[PBE+D3(BJ)] ordered ZnS₀.₁Se₀.₈Te₀.₁ in Cm, #8, -3% biaxial (001) strain at constant perpendicular cell length (remark: doubtful): harmonic mean of the directional hole effective masses = 0.335 m0
[r2SCAN] ordered Cd₂P₃I₀.₅Cl₀.₅ in C2, #5, +1.6% biaxial (010) strain at constant perpendicular cell length: harmonic mean of the directional hole effective masses = 0.557 m0, strain-induced change in total energy = 3.522 meV/atom, ⟨σ_∥⟩ (tension positive) = 1.686 GPa
[PBEsol] ordered Cd₀.₅Zn₀.₅Te in P4̄m2, #115: harmonic mean of the directional hole effective masses = 0.156 m0
[PBE] PbCdBr₄, two-dimensional (2D) nanosheet, isotropic in-plane strain of -0.5%: harmonic mean of the directional hole effective masses = 1.103 m0, strain-induced change in total energy = 0.198 meV/atom, mean in-plane 2D stress (positive = tensile) = -0.134 N/m
[r2SCAN] manganite (HMnO₂), [100], [010] shear strain component = +0.75%: harmonic mean of the directional hole effective masses = 2.863 m0, maximum site-projected spin moment = 3.680 Bohr magnetons, strain-induced change in total energy = 0.116 meV/atom, shearing stress (τ) = 0.516 GPa
[PBE] YScIn2N4 in Cm, +3% shear strain between [001] and [010] (remark: doubtful): harmonic mean of the directional hole effective masses = 0.560 m0
[PBE+D3] Ca₅OTe₄ in I4/mmm, #139: harmonic mean of the directional hole effective masses = 0.318 m0
[PBE] ordered Ba₀.₅Sr₀.₅HfO₃ in P4₂/mcm, #132 (remark: doubtful): harmonic mean of the directional hole effective masses = 2.240 m0